Calculations on rhombohedral CoPd₅ in R32, No. 155 (P = 12 GPa) with DFT-LDA yield a net spin moment of 0.61 μ_B/atom.

With rVV10, we obtain for tetragonal URh₂Si₂ in I4/mmm, No. 139 a net spin moment of 0.00 μ_B/atom.